First-principles data

r²SCAN+rVV10 run on SiMe4 adsorbed on a free monolayer of WS2, coverage 0.72 per nm², intact (remark: not checked against measurements) finished: ΔE_ads (negative means binding) = -0.34 eV
DFT (r2SCAN) run on amorphous indium gallium oxide with an atomic In:Ga ratio of 2:1, Ga atom (with a share of the trapped electrons; neighbours O at 1.90, 1.91, 2.07 and 2.12 Å; nearest metal Ga at 2.60 Å; 1.85 Å from the defect) at an O vacancy holding one H (charge -1; as H on metal; the missing O was bonded to 1 In and 2 Ga; nearest metals Ga at 1.8 Å, Ga at 2.0 Å, In at 2.4 Å, Ga at 2.8 Å and In at 3.1 Å) (remark: such values missed their lab check; a learned potential made the glass; it may ionize in a larger cell; metals trap two of the electrons, and in HSE06 such forms are almost never as stable as charge +1) finished: C_Q(⁷¹Ga) = -21.1 MHz, quadrupolar asymmetry = 0.37
HSE06 on r²SCAN geometries run on amorphous In-Zn oxide (In:Zn = 1:1), Zn atom (bonded to 4 O at 1.86 to 2.22 Å), defect-free, quenched sample 6 (remark: such values missed their lab check; a learned potential made the glass) finished: ⁶⁷Zn quadrupole coupling constant (C_Q) = 35.2 MHz
hybrid DFT (HSE06) run on 4H-CSi, Ti substitutional on Si neighboring a Sc substitutional on Si (Ti_{Si}–Sc_{Si}), 4H polytype, charge 0, spin 1/2, on the quasi-cubic site of Si and the quasi-cubic site of Si, about C1 symmetry, nucleus: Sc with 4 C at 2.08 to 2.17 Å, part of the defect, 2.17 Å from the atom with the most spin (remark: transition-metal guests' couplings missed their lab check) finished: Fermi contact hyperfine coupling of ⁴⁵Sc = 63.1 MHz, ⁴⁵Sc dipolar hyperfine coupling constant T (A_∥ = a_iso + 2T) = 31.1 MHz
rev-vdW-DF2 run on Br in place of one Ni atom 1.7 Å below the ferromagnetic Ni(100) surface, Br relaxes off the site (remark: metastable, as the impurity lies over 1 eV lower away from the site) finished: vertical position of Br above the clean surface's outermost atoms = -0.69 angstrom, Br displacement from the ideal lattice site = 1.00 angstrom, distance from the bromine atom to its nearest nickel neighbor = 2.26 angstrom, net charge on bromine (Bader partitioning) = -0.29 e, slab magnetic moment change = -1.9 μB, greatest distance moved by a host atom = 0.41 angstrom
HSE06+D3(BJ) run on S on O's site near the interface of amorphous HfO2 on monolayer WS2, 0.7 Å into the amorphous HfO2 from interface 1, at a site bonded to 2 Hf, Fermi level at the VBM of monolayer WS2, against orthorhombic S8 and O2 molecules (remark: one site in one model; not checked against measurements) finished: defect formation energy E_f for q = +1 = 2.07 eV, defect formation energy E_f for q = 0 = 2.40 eV
r²SCAN+rVV10 run on Ge(100)-(2×1):H with one H per dimer atom, etch step (*Ge)2GeCl2 → the surface without it + GeCl2(g) (GeCl2 leaving; once the site has reacted with 1 HCl), 1.28 nm² cell (remark: its k-points omit Γ, so the gap may be too wide) finished: slab valence band maximum (VBM) including surface states, relative to vacuum, before reaction = -5.25 eV, energy of the lowest unoccupied state of the initial slab, referenced to vacuum = -3.76 eV, highest occupied eigenvalue of the reacted slab, referenced to the vacuum level, with no gas-phase products present = -5.07 eV, bottom of the slab's unoccupied states relative to vacuum at the end of the step, with any evolved gas removed = -4.61 eV
rev-vdW-DF2//r²SCAN+rVV10 run on H-Si(110) surface with each top Si atom singly terminated, etch step (*Si)(*SiH)SiH2 + H(g) → (*Si)SiH3 + *SiH• (H• breaking the Si-Si chain bond; once the site has reacted with 1 H2), 1.25 nm² cell (remark: not checked against measurements) finished: energy change on forming the product from the separated reactants = -1.02 eV
PW6B95-D3(BJ)//ωB97X-D3(BJ) run on the product complex of the gas-phase ligand exchange Ni(acac)2 + AlH(CH3)2 → NiH(acac) + Al(acac)(CH3)2, triplet; acac: acetylacetonate (remark: not checked against measurements; a ground state's spin is unsure) finished: ΔH_298 with respect to the isolated reactants = -153.6 kJ/mol
HISS run on an O vacancy with added N near the interface of amorphous HfO2 on monolayer MoS2, 1.1 Å into the amorphous HfO2 from interface 1 (remark: one site in one model; a metastable level in HSE06; the same calculation in HSE06 missed its lab check) finished: (+2/+1) charge transition level above the VBM of monolayer MoS2 = 0.51 eV
DD-r²SCAN + one-dimensional multiphonon theory with HSE06 coupling run on zinc-blende GeSi (F-43m), Si-site vacancy neighboring a P substitutional on Ge (V_{Si}–P_{Ge}), an ordered alloy, net spin 1 μB at charge 0 and 2 μB at charge -1 (remark: the spin is unsure; from an extrapolated curve; other routes probably dominate; such values missed their lab check badly, and real capture can be far faster) finished: electron capture cross-section σ_n at 300 K via direct multiphonon emission, defect charge q = 0 before capture = 3.6e-24 cm²
optB88-vdW//rev-vdW-DF2 run on SiH4* → SiH3* + H* reaction on tmm-precovered (2.1 tmm/nm²) RuSi(110) of CsCl type with Ru/Si termination, 0.97 nm² cell, tmm: trimethylenemethane (remark: the same calculation in rev-vdW-DF2 missed its lab check on clean surfaces' barriers) finished: reverse activation barrier from the separately adsorbed products = 0.44 eV, saddle-point energy with respect to the gaseous reactant = -1.18 eV